Calculated properties

r2SCAN run on melt-quenched amorphous InGaZnO4 (quench rate 3 K/ps), O atom (bonded to 2 Ga and 1 Zn; 2.41 Å from the defect) at an O vacancy (charge +2; the missing O was bonded to 2 Ga and 1 Zn; nearest metals Ga at 1.9 Å, Ga at 2.0 Å, Zn at 2.7 Å, Zn at 2.8 Å and Zn at 3.2 Å) (remark: such values missed their lab check; a learned potential made the glass) finished: quadrupole coupling C_Q of ¹⁷O = 6.05 MHz, field-gradient asymmetry η = 0.62